At the MACE-MPA-0 (machine-learned potential) level, MgZnSn2O6 (space group R3) shows an atomic volume of 11.8 Å3/atom. According to rMS-RPBEl, bismuth oxytelluride (space group I4/mmm) has an atomic volume of 20.5 Å3/atom.